Simulation summary

| Formula | Symmetry | Theory | Absorption of a small sphere in water (400 to 700 nm) [μm²/μm³] | Absorption of a small sphere in water (700 to 1350 nm) [μm²/μm³] |
|---|---|---|---|---|
| monoclinic PtCuSb$_{4}$ | P2$_{1}$/c | DFT (r2SCAN) | 10 | 3.4 |
| orthorhombic Sr$_{2}$IrIn | Amm2 | DFT (r2SCAN) | 23 | 7.1 |
| BaTiTe3 | P63/mmc | r2SCAN+rVV10 | 15 | 8.0 |
| tetragonal Ru$_{2}$RhPt | P4mm | DFT (r2SCAN) | 6.6 | 1.5 |
| ScMoC2 | R-3m | DFT (r2SCAN) | 13 | 6.4 |
| Pd3PtSb2 | Cmc21 | DFT (r2SCAN) | 17 | 4.2 |
| tetragonal CoCu$_{3}$Be$_{4}$ | P4/mmm | DFT (r2SCAN) | 26 | 2.8 |
| WMoB2 | I-4m2 | DFT (r2SCAN) | 13 | 3.7 |
| monoclinic CaYIn$_{2}$Te$_{4}$ | P2/m | r2SCAN+rVV10 | 6.6 | 2.8 |
| MgZn5Ga6 | P2/m | DFT (r2SCAN) | 3.1 | 1.2 |
| tetragonal Hf$_{2}$VAuN | P4/mmm | DFT (r2SCAN) | 13 | 4.9 |
| CaYMgAl | P4mm | DFT (r2SCAN) | 20 | 5.9 |